Q: What does transition-state theory on optB88-vdW//r²SCAN+rVV10 give for MoO2Cl2 adsorbed on a full inhibitor layer of (dimethylamino)trimethylsilane (bound by SiMe3(NMe2) + H* → SiC3H9* + C2H7N; 3.0 per nm²), less one molecule per cell, on m-ZrO₂(1̄11) hydroxylated with 4.5 bridging OH nm⁻² (surface cell area 1.33 nm²) (remark: not checked against measurements; with estimated vibrations)?
A: The Arrhenius activation energy of molecular desorption (400 °C) is 1.86 eV, the log10 of the rate constant of molecular desorption in s⁻¹ (250 °C) is 0.7, the log10 of the rate constant of molecular desorption in s⁻¹ (400 °C) is 4.7 and the log10 of the rate constant of molecular desorption in s⁻¹ (550 °C) is 7.2.

Task: estimate the HSE result for a defect pair of a substitutional C impurity at the O site and a substitutional F impurity at the O site in baddeleyite-type hafnium(IV) oxide (charge 0, spin 1/2, on the O site with 4 Hf at a mean 2.20 Å and the O site with 3 Hf at a mean 2.08 Å, about C1 symmetry, nucleus: F with 3 Hf at 2.10 to 2.34 Å, part of the defect, 2.63 Å from the atom with the most spin) (remark: this charge is never the stable one; in a test radical the isotropic part was over 25% off the all-electron value).
Answer: principal ¹⁹F hyperfine value (smallest in size) 2.83 MHz, principal ¹⁹F hyperfine value (middle in size) -10.7 MHz, principal ¹⁹F hyperfine value (largest in size) -14.5 MHz and core-polarization part of the isotropic ¹⁹F hyperfine coupling -1.16 MHz

Q: What does detailed balance with unit sticking on rev-vdW-DF2 give for 1,3-cyclohexadiene adsorbed on Rh(111) (chd: 1,3-cyclohexadiene) (remark: this method missed its lab check on binding energies)?
A: The log10 of the desorption rate constant in s⁻¹ (200 °C) is -7.2, the log10 of the desorption rate constant in s⁻¹ (300 °C) is -2.7 and the log10 of the desorption rate constant in s⁻¹ (400 °C) is 0.3.

Q: What does binary-encounter-Bethe (BEB) theory on Hartree-Fock orbitals with an ωB97M-V threshold give for gaseous Sc(MeCp) (name: (methylcyclopentadienyl)scandium) (remark: not checked against measurements; Hartree-Fock's electronic state may differ from DFT's)?
A: The total electron-impact ionization cross section at 8 eV is 1.71 Å², the total electron-impact ionization cross section at 10 eV is 3.14 Å², the total electron-impact ionization cross section at 12 eV is 4.59 Å², the total electron-impact ionization cross section at 15 eV is 6.41 Å², the total electron-impact ionization cross section at 20 eV is 9.80 Å² and the total electron-impact ionization cross section at 30 eV is 14.4 Å².

Q: What does rev-vdW-DF2 give for AlH₂Cl* on Ru(0001)?
A: The zero-point energy change on adsorption is 0.04 eV, the net Bader charge on the adsorbate is 0.50 e, the work function change on adsorption (one adsorbate per 1.02 nm²) is 0.33 eV and the highest harmonic wavenumber of the adsorbate is 1712 cm-1.

Q: What does r²SCAN+rVV10//rev-vdW-DF2 give for the elementary step Al(CH₃)Cl* + * → Al(CH₃)* + Cl* on W(110) (remark: the same calculation in rev-vdW-DF2 missed its lab check; a bond is so stretched that an adsorbate may be little more than its pieces)?
A: The activation barrier from the adsorbed reactant is 0.04 eV.

Q: What does PBEsol on r²SCAN geometries give for substitutional iridium on an tungsten site in a-Ru₄₆W₂₈N₂₆ (averaged over sites) (remark: not checked against measurements; a learned potential made the glass; some hops end in hardly any well; only 2 sites gave a value; sites were chosen for an easy hop of the host's atom)?
A: The barrier to hop into a neighbouring W vacancy is 1.36 eV and the activation energy of the vacancy hop relative to W's own (barrier difference less binding) is 0.00 eV.

Task: estimate the HSE result for Cs adatom on a freestanding 2H-WS₂ monolayer (remark: depends on the cell's size; not checked against measurements).
Answer: formation energy when neutral (from bcc Cs) -0.73 eV

Task: estimate the GGA-PBEsol result for the Σ3 (11-1)/(-1-15)[1-10] asymmetric tilt grain boundary in bcc Nb (remark: not checked against measurements; the work of separation may be too high).
Answer: work of separation 4.81 J/m²

Task: estimate the ωB97M-V//ωB97X-D3(BJ) result for the reaction NbF₅(CO)(g) → NbF₄(CO)(g) + F(g) (remark: not checked against measurements).
Answer: bond dissociation energy at 0 K 5.19 eV

Q: What does r²SCAN+rVV10 give for the etch step (*Si)2(*SiH)SiH + HCl(g) → (*Si)2SiHCl + *SiH2 (HCl breaking the Si-Si dimer bond; biaxially strained by +2%) on (100) silicon with a 2×1 dimer reconstruction and every dimer atom singly H-terminated (cell area 1.23 nm²) (remark: its k-points omit Γ, so the gap may be too wide)?
A: The highest occupied level of the slab (before the step, relative to vacuum) is -5.44 eV and the lowest unoccupied level of the slab (before the step, relative to vacuum) is -3.79 eV.

Q: What does r²SCAN-D4//ωB97X-D3(BJ) give for the loss of O⁻ from HfOBr on gas-phase electron attachment to leave neutral HfBr (remark: not checked against measurements)?
A: The thermochemical threshold energy at 0 K is 6.45 eV.

Task: estimate the r²SCAN result for interstitial C next to interstitial H in 4H-SiC (space group P63mc) (4H polytype, charge +1, Cs symmetry, local vibrational mode: the 6th highest of 6, in a phonon gap).
Answer: angle of the motion from the c axis (for the defect's C) 8 degrees

Q: What does rev-vdW-DF2 give for the elementary step CH₃C(CH)OH* + * → CH₃C(C)OH* + H* on Ir(111)?
A: The C-H distance in the transition state (breaking bond) is 1.39 Å, the magnitude of the transition state's imaginary frequency (rigid slab) is 473 cm-1 and the net Bader charge on the adsorbate in the transition state is -0.13 e.

Q: What does transition-state theory on RPBE//r²SCAN+rVV10 give for the reaction Cl* + H* → HCl(g) (recombinative desorption) with one atom from each of two neighbouring top atoms that aren't dimerised (SiH-Cl and SiH-H) on otherwise H-covered Ge(001)-2×1, with its top layer of Si (2.56 nm² cell) (remark: r2SCAN+rVV10 missed its lab check on barriers; a lower path may exist)?
A: The log10 of the rate constant of crossing the barrier in s⁻¹ (300 °C) is -4.4, the log10 of the rate constant of crossing the barrier in s⁻¹ (400 °C) is -1.8 and the log10 of the rate constant of crossing the barrier in s⁻¹ (500 °C) is 0.1.

Q: What does RPBE on rescaled r²SCAN geometries give for a free-standing 1.1 nm thick (11-20) film of Os (space group P63/mmc) (8 atomic layers, 300 K, current along [1-100]) (remark: not checked against measurements; the relaxation wasn't fully converged; functionals differ widely on its moments)?
A: The ballistic conductance per width is 10.3 G₀/nm, the ballistic conductance per cross-sectional area is 0.722 ×10¹⁵ S/m², the ratio to the bulk's ballistic conductance per area is 0.646 and the ratio to the bulk's conductivity (at the same constant relaxation time) is 0.211.

Q: What does r²SCAN-D4//ωB97X-D3(BJ) give for the gas-phase reaction MoO2Br2 + SiF(OSiH3)3 → MoO2BrF + SiBr(OSiH3)3 (second reactant: a molecular model of a fluoride; surface modeled: silica) (remark: not checked against measurements)?
A: The reaction enthalpy at 298 K is 63.3 kJ/mol.

Q: What does r²SCAN give for a defect pair of an O vacancy and a Si vacancy in zirconium(IV) silicate (space group I4₁/amd, no. 141) (charge state -2) (remark: such values missed their lab check)?
A: The initial-state O 1s binding-energy shift from the perfect crystal (mean over 2 atoms 3.7 Å from the defect's centre) is -0.30 eV, the initial-state O 1s binding-energy shift from the perfect crystal (one atom 4.1 Å from the defect's centre) is -0.65 eV and the initial-state O 1s binding-energy shift from the perfect crystal (mean over 2 atoms 4.6 Å from the defect's centre) is -0.98 eV.

Task: estimate the HSE06 on r²SCAN geometries result for an O atom (bonded to 1 Ga and 2 Zn at 1.81 to 1.99 Å) in InGaZnO₄ (amorphous, low density, 4.75 g/cm³) (quenched structure 6, no defects) (remark: such values missed their lab check; a learned potential made the glass).
Answer: quadrupole coupling C_Q of ¹⁷O 5.58 MHz

Q: What does ωB97M-V/SMD//B3LYP-D4 with no outer waters and a literature proton hydration energy give for the aqueous acid–base equilibrium C₆H₁₀NO₆⁺ ⇌ H⁺ + C₆H₉NO₆ (ligand, in any protonation state: nitrilotriacetate) (remark: this method missed its lab check; the method's mean absolute error on like measurements is 3.0 log units)?
A: The pKa at 25 °C is -0.5 and the standard Gibbs energy of reaction at 25 °C is -2.8 kJ/mol.

Q: What does rev-vdW-DF2 give for S-site As in free-standing GaS single layer?
A: The most stable charge with Fermi level in mid gap is -1 e.

Task: estimate the B2GP-PLYP-D3(BJ)//ωB97X-D3(BJ) result for the gas-phase dissociative electron attachment e⁻ + Al(nBu)Cl2 → Al(nBu)Cl + Cl⁻ (remark: not checked against measurements).
Answer: thermochemical threshold energy at 0 K 1.56 eV

Q: What does transition-state theory on RPBE//r²SCAN+rVV10 give for the reaction O-H* + (O)2GaMe* → (O)3Ga* + CH4 (later ligand exchange; following O-H* + GaMe3 → O-GaMe2* + CH4 and then O-H* + O-GaMe2* → (O)2GaMe* + CH4; the grafted Ga is bonded to two O of the surface) on amorphous SiO₂ surface bearing 4.1 OH groups per nm² (1.45 nm² supercell) (remark: r2SCAN+rVV10 missed its lab check on barriers; may be largely strain; one patch of a glass that a learned potential made)?
A: The log10 of the rate constant of crossing the barrier in s⁻¹ (100 °C) is -16.8, the log10 of the rate constant of crossing the barrier in s⁻¹ (200 °C) is -10.7, the log10 of the rate constant of crossing the barrier in s⁻¹ (300 °C) is -6.7 and the log10 of the rate constant of crossing the barrier in s⁻¹ (400 °C) is -3.9.

Task: estimate the r²SCAN result for brittle cleavage parallel to the (110) crystallographic plane of carbon (space group Fd3̄m, no. 227) (cut across the 1.26 Å interlayer gap).
Answer: traction (at a rigid opening of 1.05 Å) 82.3 GPa, traction (at a rigid opening of 1.4 Å) 30.1 GPa, traction (at a rigid opening of 1.9 Å) 7.64 GPa, traction (at a rigid opening of 2.6 Å) 1.82 GPa and traction (at a rigid opening of 3.6 Å) 0.35 GPa

Q: What does ωB97M-V//ωB97X-D3(BJ) give for the gas-phase ion-pair formation e⁻ + Ti(OMe)3 → Ti(OMe)2⁺ + OCH3⁻ + e⁻ (remark: not checked against measurements)?
A: The thermochemical threshold energy at 0 K is 9.43 eV.

Q: What does HSE06 on r²SCAN+rVV10 geometries give for indium-doped wurtzite Ga₀.₇₅Sc₀.₂₅N (12.5% of cation sites) (zero stress, single Ga₃₀Sc₁₂In₆N₄₈ SQS, homogeneous polarization switching via the nonpolar h-BN-like phase) (remark: not checked against measurements)?
A: The switching barrier is 258.9 meV per formula unit.

Q: What does RPBE + a Boltzmann size-effect model give for scandium digermanide (space group Cmcm, no. 63) (orientation-averaged, single crystal, diffuse surface scattering (p = 0)) (remark: not checked against measurements; its bulk resistivity comes from a calculation that missed its lab check)?
A: The square-wire resistivity at 295 K (5 nm wide) is 49.0 μΩ cm, the square-wire resistivity at 295 K (10 nm wide) is 34.8 μΩ cm, the square-wire resistivity at 295 K (20 nm wide) is 27.7 μΩ cm and the square-wire resistivity at 295 K (50 nm wide) is 23.8 μΩ cm.

Q: What does r²SCAN-D4/SMD//B3LYP-D4 give for the aqueous oxidation of the Si-C bond of Si(OH)3-CH2SiH3 (a cluster model of SiC or SiCO) by H2O2 (extra explicit H2O: 3, etchant: 1 mol/L, reaction type: multistep oxidation) (remark: this method missed its lab check; the change with temperature is unreliable)?
A: The log10 of the Eyring rate per bond in s⁻¹ (80 °C, 1 mol/L of etchant) is -5.8.

Q: What does HSE06 ΔSCF on r²SCAN geometries give for a Zn atom (with a share of the trapped electrons; neighbours O at 1.97, 2.00 and 2.01 Å; nearest metal In at 2.53 Å; 2.34 Å from the defect) at an O vacancy holding one H (charge -1; as H on metal; the missing O was bonded to 1 In, 1 Ga and 2 Zn; nearest metals Zn at 2.1 Å, In at 2.3 Å, Zn at 2.3 Å, Ga at 2.5 Å and Ga at 3.4 Å) in amorphous In-Ga-Zn-O (In:Ga:Zn = 1:1:2) (remark: not checked against measurements; a learned potential made the glass; metals trap two of the electrons, and in HSE06 such forms are almost never as stable as charge +1; includes a lasting rearrangement of the glass; without the cell's charged background, about 0.2 eV higher per unit of positive charge)?
A: The core-level Zn 2p binding-energy shift (relative to its element's mean in the defect-free film) is 0.12 eV.

Q: What does RPBE on rescaled r²SCAN geometries give for cleavage through a sheet of In on Cu sites in the (111) plane of Cu (space group Fm-3m) (4.52 In per nm² or 1 per 4 primitive cells of the plane, neutral cell, cut between atomic planes 2.06 Å apart) (remark: not checked against measurements)?
A: The change in the rigid work of separation per In atom (from the pure crystal's) is -0.71 eV, the peak traction (in rigid separation, estimated at r2SCAN's peak opening) is 13.9 GPa and the relative change in the peak traction (from the pure crystal's, estimated at r2SCAN's peak opening) is -19.5 %.

Q: What does PBEsol with a finer k-mesh on r²SCAN+rVV10 geometries give for a shorted capacitor of wurtzite Al0.75Sc0.25N (0001) between W(110) electrodes (8 cation planes thick, ordered alloy with zigzag chains of the rarer cation, bcc W strained to fit the film, abrupt single-domain model) (remark: the same calculation in r2SCAN+rVV10 missed its lab check; the electrode is strained by up to 6.7%; includes any change in the interface's bonding)?
A: The change in the electron barrier on polarization switching (pointing away from the electrode minus toward it) is -0.79 eV.

Task: estimate the ωB97X-D3(BJ) result for gaseous GaHMeCl⁻ (doublet, anion of: chlorohydrido(methyl)gallium).
Answer: Hirshfeld spin population on the methyl ligand 0.11 and Hirshfeld spin population on the Cl atom 0.06